{"compound": "diamond(111) with 1 ML of H (one on each surface C atom)", "system": "band of the antisymmetric deformation of CH3 bonded to Si (6 modes per cell) at the reacting site after the step C-H* + SiMe3(NMe2) → C-SiMe3* + HNMe2, cell covering 0.9 square nanometres", "method": "r2SCAN+rVV10", "remark": "the product may have lower forms", "harmonic IR band position for out-of-plane polarization [cm⁻¹]": 1470, "harmonic vibrational wavenumber for polarisation in the surface plane [cm⁻¹]": 1450}
{"compound": "A-La2O3", "system": "aluminum-nitrogen pair (Al_La–N_O), charge -1, at a 4-fold site of O, C1 but nearly Cs symmetry, local vibrational mode: the 3rd highest of 4", "method": "RPBE at r2SCAN's lattice", "remark": "its lab check passed, but had no case like this", "mode frequency (harmonic) [cm⁻¹]": 608}